First-principles data

mBEEF run on TaCuZn₂(110) slab in #99, film 5.9 angstroms in thickness finished: DOS near E_F (about ±0.2 eV) = 0.430 states/eV per atom
r2SCAN+rVV10 run on lutetium dodecaboride (LuB₁₂) in #225, (001) face, film 11.1 angstroms in thickness finished: DOS near E_F (about ±0.2 eV) = 0.159 states/eV per atom